Computed values

Within binary-encounter-Bethe (BEB) theory on G0W0 levels//ωB97X-D3(BJ), gaseous GaCl2(OSiH3) (name: dichloro(siloxo)gallium) (remark: not checked against measurements) is found to have a total electron impact ionisation cross-section at 100 eV of 14.1 Å², a total electron impact ionisation cross-section at 200 eV of 11.4 Å², a total electron impact ionisation cross-section at 500 eV of 6.91 Å² and a total electron impact ionisation cross-section at 1000 eV of 4.29 Å².

gaseous Si(iPr)F3 (name: trifluoro(isopropyl)silane) was studied in binary-encounter-Bethe (BEB) theory on G0W0 levels//ωB97X-D3(BJ) (remark: not checked against measurements), where its total electron impact ionisation cross-section at 100 eV equals 13.7 Å², its total electron impact ionisation cross-section at 200 eV equals 11.6 Å², its total electron impact ionisation cross-section at 500 eV equals 7.20 Å² and its total electron impact ionisation cross-section at 1000 eV equals 4.47 Å².

Within binary-encounter-Bethe (BEB) theory on G0W0 levels//ωB97X-D3(BJ), gaseous AlH3(OMe2) (name: (dimethyl ether)trihydridoaluminium) (remark: not checked against measurements) is found to have a total electron impact ionisation cross-section at 100 eV of 11.5 Å², a total electron impact ionisation cross-section at 200 eV of 8.97 Å², a total electron impact ionisation cross-section at 500 eV of 5.20 Å² and a total electron impact ionisation cross-section at 1000 eV of 3.14 Å².

gaseous PtCl3 (name: platinum trichloride) was studied in binary-encounter-Bethe (BEB) theory on G0W0 levels//ωB97X-D3(BJ) (remark: not checked against measurements), where its total electron impact ionisation cross-section at 100 eV equals 15.7 Å², its total electron impact ionisation cross-section at 200 eV equals 12.3 Å², its total electron impact ionisation cross-section at 500 eV equals 7.21 Å² and its total electron impact ionisation cross-section at 1000 eV equals 4.36 Å².

gaseous Mg(NCO)2 (name: bis(isocyanato)magnesium) was studied in binary-encounter-Bethe (BEB) theory on G0W0 levels//ωB97X-D3(BJ) (remark: not checked against measurements), where its total electron impact ionisation cross-section at 100 eV equals 11.6 Å², its total electron impact ionisation cross-section at 200 eV equals 9.67 Å², its total electron impact ionisation cross-section at 500 eV equals 5.91 Å² and its total electron impact ionisation cross-section at 1000 eV equals 3.64 Å².

Within binary-encounter-Bethe (BEB) theory on G0W0 levels//ωB97X-D3(BJ), gaseous TaFCl4 (name: tetrachlorofluorotantalum) (remark: not checked against measurements) is found to have a total electron impact ionisation cross-section at 100 eV of 17.6 Å², a total electron impact ionisation cross-section at 200 eV of 14.1 Å², a total electron impact ionisation cross-section at 500 eV of 8.27 Å² and a total electron impact ionisation cross-section at 1000 eV of 5.01 Å².

Within binary-encounter-Bethe (BEB) theory on G0W0 levels//ωB97X-D3(BJ), gaseous MoH6 (name: molybdenum hexahydride) (remark: not checked against measurements) is found to have a total electron impact ionisation cross-section at 100 eV of 8.42 Å², a total electron impact ionisation cross-section at 200 eV of 6.48 Å², a total electron impact ionisation cross-section at 500 eV of 3.73 Å² and a total electron impact ionisation cross-section at 1000 eV of 2.24 Å².

Within binary-encounter-Bethe (BEB) theory on G0W0 levels//ωB97X-D3(BJ), gaseous TiCl4(SMe2) (name: tetrachloro(dimethyl sulfide)titanium) (remark: not checked against measurements) is found to have a total electron impact ionisation cross-section at 100 eV of 26.3 Å², a total electron impact ionisation cross-section at 200 eV of 20.4 Å², a total electron impact ionisation cross-section at 500 eV of 11.7 Å² and a total electron impact ionisation cross-section at 1000 eV of 7.03 Å².